Computed values

Q: What does DFT-r2SCAN give for BeZnSn2As4 (space group I-42m)?
A: The distance to the next valence band is 0.00 eV.

Task: estimate the r²SCAN+rVV10 result for C17H16O2 (space group #4).
Answer: distance to the next valence band 0.00 eV

Q: What does r²SCAN+rVV10 give for K2NaPaBr8 (space group #10)?
A: The distance to the next valence band is 0.15 eV.

Task: estimate the r²SCAN+rVV10 result for FrSbCl6 (space group #15).
Answer: distance to the next valence band 0.00 eV

Q: What does DFT-r2SCAN give for Ag4P3Se4 (space group #2)?
A: The distance to the next valence band is 0.08 eV.

Q: What does r²SCAN+rVV10 give for LiPb2GaBr6 (space group #146)?
A: The distance to the next valence band is 0.85 eV.

Q: What does DFT-r2SCAN give for AgF2 (space group I4/mcm)?
A: The distance to the next valence band is 0.00 eV.

Q: What does r²SCAN+rVV10 give for K2Bi2SnS6 (space group #12)?
A: The distance to the next valence band is 0.57 eV.

Q: What does DFT-r2SCAN give for tetragonal potassium azide?
A: The distance to the next valence band is 0.26 eV.

Q: What does DFT-r2SCAN give for CsAs4F13 (space group #82)?
A: The distance to the next valence band is 0.11 eV.

Q: What does r²SCAN+rVV10 give for K3Ac2BiS6 (space group C2/m)?
A: The distance to the next valence band is 0.17 eV.

Q: What does DFT-r2SCAN give for KCaSiO3(OH) (space group #4)?
A: The distance to the next valence band is 0.00 eV.

Task: estimate the r²SCAN+rVV10 result for C10H12Br4O (space group #4).
Answer: distance to the next valence band 0.09 eV

Task: estimate the DFT-r2SCAN result for BaIr4S8 (space group #12).
Answer: distance to the next valence band 0.13 eV

Q: What does r²SCAN+rVV10 give for C18H10BF2N3 (space group P-1)?
A: The distance to the next valence band is 0.04 eV.

Task: estimate the r²SCAN+rVV10 result for C3H8ClNO4 (space group P21/c).
Answer: distance to the next valence band 0.00 eV

Q: What does r²SCAN+rVV10 give for C12H16Cl2O2 (space group #14)?
A: The distance to the next valence band is 0.00 eV.

Q: What does DFT-r2SCAN give for Sr3Te2O9 (space group #194)?
A: The distance to the next valence band is 0.00 eV.

Task: estimate the DFT-r2SCAN result for lanthanum oxide fluoride (space group #216).
Answer: distance to the next valence band 0.00 eV

Q: What does r²SCAN+rVV10 give for C4H2OS4 (space group #14)?
A: The distance to the next valence band is 0.00 eV.

Task: estimate the DFT-r2SCAN result for CaLaF5 (space group #15).
Answer: distance to the next valence band 0.00 eV

Q: What does r²SCAN+rVV10 give for Ba2SrCa3Te6 (space group #12)?
A: The distance to the next valence band is 0.00 eV.

Task: estimate the DFT-r2SCAN result for BaCaPdO3 (space group #12).
Answer: distance to the next valence band 0.02 eV

Q: What does r²SCAN+rVV10 give for NaTl2InCl6 (space group #14)?
A: The distance to the next valence band is 0.00 eV.